First-principles data

We ran r²SCAN on Ca$_{2}$Cu (space group No. 139) and found that its net magnetic moment μ is 0.00 μ_B/atom.
When the (210) facet of TiVRe$_{2}$ (space group No. 225) is calculated with r2SCAN+rVV10, the E$_{surf}$ is 3.90 J m-2.
We ran r²SCAN on spinel MgGa2O4 (space group Fd-3m) and found that its crystal density is 5.22 g cm⁻³, its decomposition energy (negative if stable) is 20 meV per atom and its cohesive energy is 5.05 eV per atom. Measurements on it find a density of 5.33 g/cm³ (inverse spinel).
We ran r²SCAN on TbNi4Ga (space group #216) and found that its formation energy is -0.38 eV per atom.
We ran r²SCAN on the (112) facet of MgAu$_{2}$ (space group No. 139) and found that its E$_{surf}$ is 0.95 J m-2.
When the (01-13) facet of Na$_{3}$Bi$_{4}$Te$_{8}$ (space group No. 164) is calculated with r²SCAN, the E$_{surf}$ is 0.24 J m-2.
We ran r²SCAN on the (10-11) facet of Hg$_{3}$Zn (space group No. 176) and found that its E$_{vac}$ − E$_{F}$ is 4.12 eV.
When SnGeO3 (space group P212121) is calculated with HSE06+D3, the theoretical energy band gap is 3.81 eV.